formula, space group, case, functional, remark, result
bulk 2H-WSe2, -, "Mg_i diffusion, q=+2", r2SCAN, -, migration barrier in the (0 0 1) plane 1.01 eV
ordered ferroelectric HfZrO4, -, "Co_i diffusion, q=+3", HSE06, "At the highest saddle the closed shell isn't the lowest electronic state; If the spin changes on the way, to 2 unpaired electrons, the barrier in r2SCAN in the smaller cell could be as low as 3.18 eV; If the spin changes on the way, to 4 unpaired electrons, the barrier in r2SCAN could be as low as 2.86 eV; If the spin changes on the way, to 4 unpaired electrons, the barrier in HSE06 could be as low as 2.88 eV; this method missed its lab check", barrier height for migration in the [1 0 0] direction 3.82 eV
Ru, P63/mmc, "O migration by the interstitial mechanism, hcp", r2SCAN, -, ΔE_m ([0 0 1] direction) 1.10 eV; upper-bound estimate of the three-dimensional migration energy barrier 1.42 eV
orthorhombic CoNi2, "Immm, No. 71", "Ni vacancy hopping, path: the easiest", r2SCAN on a learned potential's paths, -, E_m 1.16 eV
β-Ga2O3, -, "C_i diffusion, q=+4", CCSD(T) embedded in RPA+, this method missed its lab check, barrier height for migration in the [0 1 0] direction 1.47 eV
zircon-type HfSiO4, -, "Pt_i diffusion, q=+2", r2SCAN, -, ΔE_m ([0 0 1] direction) 1.14 eV; upper-bound estimate of the three-dimensional migration energy barrier 2.65 eV
fluorite-type CoSi2, -, Ge–vacancy pair moving on the Co sublattice, r2SCAN, "In r2SCAN the search met a form with two or more host atoms on other elements' sites, 1.7 eV under the path's top", 3D migration energy barrier E_m 2.85 eV
diamond-cubic Ge, -, "Mg_i diffusion, q=+2", r2SCAN, -, 3D migration energy barrier E_m 0.78 eV
wurtzite BeO, -, "In_i diffusion, q=+3", r2SCAN, "In r2SCAN a form with the displaced host atom further from the guest, or the host further rearranged, lies up to 0.2 eV below the lowest compact form", migration barrier in the (0 0 1) plane 2.36 eV; upper-bound estimate of the three-dimensional migration energy barrier 2.41 eV
ZnTe, -, "F migration by the interstitial mechanism, zinc-blende, charge -1", RPA+ on HSE06's orbitals, this method missed its lab check, energy barrier for migration in three dimensions 0.96 eV
cuprite Cu2O, -, "H_i diffusion, q=-1", r2SCAN, "The lowest form's or the saddle's largest moves, in the smaller cell and then in HSE06, add up to over 0.8 Å, so HSE06's value is less sure", 3D migration energy barrier E_m 0.22 eV
ZrSiO4, -, "Ni migration by the interstitial mechanism, zircon-type, charge +2, unpaired electrons: 2", RPA+ on HSE06's orbitals, this method missed its lab check, barrier height for migration in the [0 0 1] direction 0.76 eV
HfO2, Pca21, "Mn migration by the interstitial mechanism, polar orthorhombic, charge +3, unpaired electrons: 4", r2SCAN, "r2SCAN's barrier changed by +0.44 eV from the smaller supercell to the larger, so it may not be converged in the cell's size", ΔE_m ([0 0 1] direction) 2.31 eV; diffusion barrier in the (0 1 0) plane (upper limit) 2.60 eV; upper-bound estimate of the three-dimensional migration energy barrier 3.08 eV
α-quartz GeO2, -, "As_i diffusion, q=+3", HSE06, -, ΔE_m ([0 1 0] direction) 0.92 eV
bulk 2H-WS2, -, "Zn_i diffusion, q=+2", r2SCAN, -, migration barrier in the (0 0 1) plane 0.54 eV
orthorhombic Gd2WO6, "P2_12_12_1, No. 19", "Gd_i diffusion, ion charge: 3, path: the easiest", HSE06 on a learned potential's paths, -, E_m 0.52 eV
GaAs, -, "Mn migration by the interstitial mechanism, zinc-blende, charge +2, unpaired electrons: 5", r2SCAN, -, energy barrier for migration in three dimensions 0.70 eV
zinc blende ZnS, -, "Ti_i diffusion, q=+2, unpaired electrons: 2", RPA+ on r2SCAN's orbitals, this method missed its lab check, energy barrier for migration in three dimensions 1.26 eV
tetragonal SrTiO3, -, "N–vacancy pair moving on the O sublattice, q=+1", r2SCAN, The test that the top is a first-order saddle didn't settle; this method missed its lab check, energy barrier for migration in three dimensions 1.48 eV
zinc blende CdTe, -, "Ar_i diffusion, q=0", r2SCAN, this method missed its lab check, energy barrier for migration in three dimensions 0.92 eV
MgO, Fm-3m, "Br migration by the interstitial mechanism, rock-salt, charge -1", r2SCAN, -, 3D migration energy barrier E_m 1.92 eV
triclinic CaGe2O5, -, "Ca vacancy hopping, ion charge: 2, path: the easiest", r2SCAN on a learned potential's paths, -, E_m 3.24 eV
zinc blende InP, -, "La–vacancy pair moving on the In sublattice, q=-3", r2SCAN, The r2SCAN search in 216 sites also met a path whose top is at only about 1.9 eV, 3D migration energy barrier E_m 2.10 eV
corundum Al2O3, -, "Pd_i diffusion, q=0", HSE06, -, migration barrier in the (0 0 1) plane 1.54 eV
monoclinic ZrO2, -, "Au_i diffusion, q=+3", HSE06, this method missed its lab check, migration barrier in the (1 0 0) plane 3.52 eV
bixbyite In2O3, -, "Ar_i diffusion, q=0", RPA+ on HSE06's orbitals, "r2SCAN's value in the smaller cell, where this and the later corrections are taken, differs from the larger cell's by 0.27 eV; this method missed its lab check", energy barrier for migration in three dimensions 2.52 eV
rhombohedral LiTaO3, -, "N_i diffusion, q=-3", r2SCAN, -, 3D migration energy barrier E_m 1.34 eV
Si3N4, P63/m, "Ge migration by the interstitial mechanism, β-phase, charge +2", HSE06, -, ΔE_m ([0 0 1] direction) 0.01 eV
orthorhombic Si2N2O, -, "P_i diffusion, q=-1", HSE06, this method missed its lab check, barrier height for migration in the [0 0 1] direction 1.38 eV
ZnO, -, "La migration by the interstitial mechanism, wurtzite, charge +3", HSE06, "In r2SCAN a form with the displaced host atom further from the guest, or the host further rearranged, lies up to 0.5 eV below the lowest compact form; this method missed its lab check", energy barrier for migration in three dimensions 1.27 eV
luzonite-type InGa3P4, -, "In_i diffusion, ion charge: 3, path: the easiest", r2SCAN on a learned potential's paths, -, E_m 0.85 eV
hexagonal La2O3, -, "N_i diffusion, q=-3", HSE06, -, migration barrier in the (0 0 1) plane 1.00 eV